Simulation summary

a 3-layer stack of WSi2N4 in AbBcBbA BcCaCcB CbBaBbC stacking (stacking listed bottom to top, anions in uppercase) was studied in optB86b-vdW (remark: not checked against measurements), where its mean electrostatic potential at layer 2's atoms minus layer 1's (from the bottom) equals 142.8 mV and its mean electrostatic potential at layer 3's atoms minus layer 2's (from the bottom) equals -0.5 mV.

a 4-layer stack of BN in Ab Ca Bc Cb stacking (stacking listed bottom to top, anions in uppercase) was studied in rev-vdW-DF2 (remark: not checked against measurements), where its mean electrostatic potential at layer 2's atoms minus layer 1's (from the bottom) equals -108.0 mV, its mean electrostatic potential at layer 3's atoms minus layer 2's (from the bottom) equals -138.0 mV and its mean electrostatic potential at layer 4's atoms minus layer 3's (from the bottom) equals -30.5 mV.

a 5-layer stack of WSe2 in AbA BcB CaC AcA CbC stacking (sites lettered from the bottom, anions in capitals) was studied in r2SCAN+rVV10 (remark: not checked against measurements), where its mean electrostatic potential at layer 2's atoms minus layer 1's (from the bottom) equals -40.1 mV, its electron transfer upward from layer 1 to layer 2 equals 1.34 ×10¹² cm⁻², its mean electrostatic potential at layer 3's atoms minus layer 2's (from the bottom) equals -48.0 mV, its electron transfer upward from layer 2 to layer 3 equals 1.44 ×10¹² cm⁻², its mean electrostatic potential at layer 4's atoms minus layer 3's (from the bottom) equals -1.4 mV and its electron transfer upward from layer 3 to layer 4 equals -0.03 ×10¹² cm⁻².

Within rev-vdW-DF2, a 6-layer stack of InSe in AbbA BccB AbbA BccB AbbA BccB stacking (stacking listed bottom to top, anions in uppercase) (remark: not checked against measurements) is found to have a mean electrostatic potential at layer 2's atoms minus layer 1's (from the bottom) of 11.6 mV, a mean electrostatic potential at layer 3's atoms minus layer 2's (from the bottom) of 16.0 mV, a mean electrostatic potential at layer 4's atoms minus layer 3's (from the bottom) of -11.0 mV, a mean electrostatic potential at layer 5's atoms minus layer 4's (from the bottom) of 8.2 mV and a mean electrostatic potential at layer 6's atoms minus layer 5's (from the bottom) of -31.9 mV.

a 5-layer stack of WS2 in AbA BcB CbC BcB AbA stacking (stacking listed bottom to top, anions in uppercase) was studied in rev-vdW-DF2 (remark: not checked against measurements), where its mean electrostatic potential at layer 2's atoms minus layer 1's (from the bottom) equals -52.4 mV, its mean electrostatic potential at layer 3's atoms minus layer 2's (from the bottom) equals -0.7 mV, its mean electrostatic potential at layer 4's atoms minus layer 3's (from the bottom) equals 0.7 mV and its mean electrostatic potential at layer 5's atoms minus layer 4's (from the bottom) equals 52.4 mV.

a 5-layer stack of MoS2 in AbA BcB CbC BaB AcA stacking (stacking listed bottom to top, anions in uppercase) was studied in optB86b-vdW (remark: not checked against measurements), where its mean electrostatic potential at layer 2's atoms minus layer 1's (from the bottom) equals -50.4 mV, its mean electrostatic potential at layer 3's atoms minus layer 2's (from the bottom) equals -1.1 mV, its mean electrostatic potential at layer 4's atoms minus layer 3's (from the bottom) equals -58.2 mV and its mean electrostatic potential at layer 5's atoms minus layer 4's (from the bottom) equals -66.6 mV.

Within HSE06 on r2SCAN+rVV10 geometries, a stack of α-In2Se3-type In2S3 (fourfold side up), α-In2Se3-type In2S3 (fourfold side down) and α-In2Se3-type In2S3 (fourfold side down) (bottom to top) in AcBbA BcCaB CaAbC stacking (stacking listed bottom to top, anions in uppercase) (remark: not checked against measurements) is found to have a mean electrostatic potential at layer 2's atoms minus layer 1's (from the bottom) of 16.4 mV and a mean electrostatic potential at layer 3's atoms minus layer 2's (from the bottom) of -1700.4 mV.

a stack of α-In2Se3 (fourfold side down), α-In2Se3 (fourfold side down) and α-In2Se3 (fourfold side up) (bottom to top) in AbBcA CaAbC BaCcB stacking (sites lettered from the bottom, anions in capitals) was studied in optB86b-vdW (remark: not checked against measurements; rough, as the gap is nearly or fully closed), where its mean electrostatic potential at layer 2's atoms minus layer 1's (from the bottom) equals -780.7 mV and its mean electrostatic potential at layer 3's atoms minus layer 2's (from the bottom) equals 60.5 mV.

a stack of α-In2Se3-type Ga2Se3 (fourfold side up), α-In2Se3-type Ga2Se3 (fourfold side down) and α-In2Se3-type Ga2Se3 (fourfold side up) (bottom to top) in AcBbA BcCaB CbAaC stacking (stacking listed bottom to top, anions in uppercase) was studied in rev-vdW-DF2 (remark: not checked against measurements), where its mean electrostatic potential at layer 2's atoms minus layer 1's (from the bottom) equals -14.6 mV and its mean electrostatic potential at layer 3's atoms minus layer 2's (from the bottom) equals 51.1 mV.

a 4-layer stack of H-MoTe2 in AbA BaB AbA BaB stacking (stacking listed bottom to top, anions in uppercase) was studied in HSE06 on r2SCAN+rVV10 geometries (remark: not checked against measurements), where its mean electrostatic potential at layer 2's atoms minus layer 1's (from the bottom) equals 8.3 mV, its mean electrostatic potential at layer 3's atoms minus layer 2's (from the bottom) equals 0.0 mV and its mean electrostatic potential at layer 4's atoms minus layer 3's (from the bottom) equals -8.3 mV.

Within r2SCAN+rVV10, MoSe2 (4 layers, stacked AbA BcB CaC AbA) (stacking listed bottom to top, anions in uppercase) (remark: not checked against measurements) is found to have a mean electrostatic potential at layer 2's atoms minus layer 1's (from the bottom) of -40.6 mV, an electron transfer upward from layer 1 to layer 2 of 1.41 ×10¹² cm⁻², a mean electrostatic potential at layer 3's atoms minus layer 2's (from the bottom) of -49.8 mV, an electron transfer upward from layer 2 to layer 3 of 1.51 ×10¹² cm⁻², a mean electrostatic potential at layer 4's atoms minus layer 3's (from the bottom) of -55.6 mV and an electron transfer upward from layer 3 to layer 4 of 1.56 ×10¹² cm⁻².

a 3-layer stack of GaS in AbbA BccB CbbC stacking (stacking listed bottom to top, anions in uppercase) was studied in optB86b-vdW (remark: not checked against measurements), where its mean electrostatic potential at layer 2's atoms minus layer 1's (from the bottom) equals -8.6 mV and its mean electrostatic potential at layer 3's atoms minus layer 2's (from the bottom) equals -6.6 mV.

Within LDA, a 4-layer stack of MoSi2N4 in AbBcBbA BcCaCcB AbBcBbA BcCaCcB stacking (sites lettered from the bottom, anions in capitals) (remark: not checked against measurements) is found to have a mean electrostatic potential at layer 2's atoms minus layer 1's (from the bottom) of 133.5 mV, a mean electrostatic potential at layer 3's atoms minus layer 2's (from the bottom) of -129.5 mV and a mean electrostatic potential at layer 4's atoms minus layer 3's (from the bottom) of 127.8 mV.

Within optB86b-vdW, a 5-layer stack of GaSe in AbbA CaaC AbbA CaaC AbbA stacking (stacking listed bottom to top, anions in uppercase) (remark: not checked against measurements) is found to have a mean electrostatic potential at layer 2's atoms minus layer 1's (from the bottom) of 35.6 mV, a mean electrostatic potential at layer 3's atoms minus layer 2's (from the bottom) of -24.0 mV, a mean electrostatic potential at layer 4's atoms minus layer 3's (from the bottom) of 24.1 mV and a mean electrostatic potential at layer 5's atoms minus layer 4's (from the bottom) of -35.6 mV.